Computed values

When neutral V_Si in BeC3Si2 (P6_3/mmc, #194) is calculated with DFT-r2SCAN (remark: unsure), the change of the net moment by a vacancy is 0.00 μB.
We ran r²SCAN+rVV10 on a neutral Te vacancy in InAsTe3 (P21/m) and found that its change of the net moment by a vacancy is 0.00 μB.
When neutral V_Ga in Ga2LiRh3 (Cmmm, #65) is calculated with DFT-r2SCAN, the change of the net moment by a vacancy is 0.00 μB.
We ran DFT-r2SCAN on neutral V_N in HfN10Ta5 (Amm2, #38) and found that its change of the net moment by a vacancy is 0.00 μB.